[r2SCAN on HSE06 geometries] 4H-carborundum, N substitutional on C complexed with a vacant Si site, 4H polytype, charge -2, spin 1/2, on the hexagonal site of C and the quasi-cubic site of Si, about C1 symmetry, nucleus: C with 4 Si at 1.88 to 1.90 Å, 2.92 Å from the atom with the most spin: net spin on the atom (in its Voronoi cell) = 0.038 electrons
[PBEsol on r2SCAN geometries] initially bare Ru(0001), then modified (added Cl: 5.3 per nm²), recoil ejection of Cl from the surface, kick along the outward normal to the Cl atom, which has 3 Cl-Ru bonds to the surface and is outermost, 0.76 nm² cell at 0 K (remark: the same calculation in r2SCAN missed its lab check on differences between elements' cohesive energies): frozen-atom removal energy (to take neutral Cl far away with every atom frozen) = 4.27 eV